Relaxed structures from a DFT study of interstitial Cr in GeSi3 (P-4m2)

They can include metastable forms and reference structures, such as a clean host or a free molecule. Learned potentials proposed many of the starting structures, and made any amorphous part.

A periodic cell (CrGe12Si36, charge +1, net moment 5 μB), relaxed in DD-RSH-CAM:
49
Lattice="-3.8855 -7.7711 -5.4926 3.8855 -7.7711 5.4926 -7.7711 3.8855 5.4926" pbc="T T T"
Si -1.943 -9.712 -2.738
Si -5.898 -5.833 -2.693
Si -1.944 -5.826 -2.709
Si -1.96 -11.659 -1.416
Si -5.831 -7.788 -1.391
Si -1.941 -7.782 -1.398
Si -5.813 -3.87 -1.407
Si -1.936 -3.87 -1.403
Ge -0.033 -11.623 0.004
Ge -7.767 -7.778 0.016
Ge -3.885 -7.77 0.005
Ge 0 -7.761 0.006
Ge -7.744 -3.912 0.005
Ge -3.875 -3.882 0.002
Ge 0 -3.889 0.01
Ge -0.03 -0.028 0.007
Si -3.874 -9.716 1.393
Si 0.001 -9.696 1.409
Si -7.784 -5.84 1.408
Si -3.866 -5.825 1.389
Si 0 -5.828 1.408
Si 0.005 -1.956 1.415
Si -3.86 -1.943 1.397
Si -0.088 -13.597 1.474
Si -7.69 -1.946 1.473
Si -5.828 -9.711 2.714
Si -1.943 -9.712 2.743
Si 1.939 -9.712 2.748
Si -5.819 -5.761 2.7
Si -1.94 -5.824 2.747
Si 1.938 -5.826 2.748
Si -5.757 -1.943 2.793
Si -1.935 -1.945 2.754
Si -5.826 -11.736 4.015
Si -5.831 -7.686 4.011
Si -1.927 -7.773 4.068
Si 1.932 -7.767 4.071
Si -5.821 -3.884 4.108
Si -1.941 -3.889 4.081
Si -5.823 -0.003 4.109
Cr -5.838 -9.709 5.482
Ge -3.855 -7.752 5.489
Ge 0.002 -7.78 5.491
Ge -3.873 -3.888 5.497
Ge -0.008 -3.886 5.493
Si -3.904 -5.825 6.892
Si -0.005 -5.835 6.872
Si -3.901 -1.951 6.896
Si -1.947 -5.892 8.197

A periodic cell (CrGe12Si36, charge +4, net moment 2 μB), relaxed in DD-RSH-CAM with forces of up to 0.11 eV/Å left:
49
Lattice="-3.8855 -7.7711 -5.4926 3.8855 -7.7711 5.4926 -7.7711 3.8855 5.4926" pbc="T T T"
Si -1.938 -9.721 -2.728
Si -5.907 -5.822 -2.673
Si -1.925 -5.822 -2.698
Si -1.953 -11.677 -1.425
Si -5.821 -7.784 -1.38
Si -1.951 -7.783 -1.387
Si -1.948 -3.859 -1.389
Si -5.829 -3.846 -1.399
Ge -0.017 -11.652 -0.016
Ge -7.75 -7.764 0.011
Ge -3.883 -7.771 0.003
Ge -0.004 -7.777 -0.001
Ge -7.772 -3.89 -0.002
Ge -3.889 -3.876 -0.003
Ge -0.005 -3.88 0.004
Ge -0.041 -0.016 0.009
Si -3.872 -9.718 1.4
Si 0.016 -9.717 1.413
Si -7.799 -5.818 1.422
Si -3.863 -5.816 1.4
Si -0.024 -5.825 1.404
Si -3.848 -1.936 1.409
Si 0.014 -1.944 1.439
Si -0.084 -13.599 1.512
Si -7.68 -1.932 1.503
Si -5.827 -9.733 2.697
Si -1.937 -9.72 2.716
Si 1.94 -9.711 2.746
Si -1.945 -5.828 2.745
Si 1.92 -5.836 2.717
Si -5.818 -5.739 2.68
Si -5.73 -1.94 2.8
Si -1.929 -1.942 2.754
Si -5.853 -11.765 4.008
Si -5.819 -7.673 3.996
Si -1.923 -7.787 4.051
Si 1.926 -7.76 4.059
Si -5.826 -3.875 4.131
Si -1.933 -3.88 4.087
Si -5.824 0.001 4.135
Cr -5.843 -9.712 5.455
Ge -3.849 -7.765 5.476
Ge 0 -7.778 5.483
Ge -3.859 -3.9 5.489
Ge 0.004 -3.895 5.476
Si -3.913 -5.835 6.902
Si 0.007 -5.835 6.876
Si -3.913 -1.943 6.902
Si -1.945 -5.918 8.175
